Ba1 Cu2 Se1 Te3 Ti1 (P1, No. 1) by HSE06 hybrid DFT -> computed min. direct gap 1.544 eV
Cu2ZnBr4 (P-42m), at 1.5 GPa by AM05 -> atomic volume 23.9 Å3/atom
CuAg2SnTe4 (I-42m) by TM (remark: doubtful: it includes the strain energy of another functional's geometry) -> formation energy per atom 0.00 eV/atom
MoRu2Ni (P4/mmm) by WC -> electronic DOS in a window of about ±0.2 eV centered on the Fermi energy 0.694 states/eV per atom, mean Fermi velocity ⟨v$_{F}$⟩ 4.459 10⁵ m/s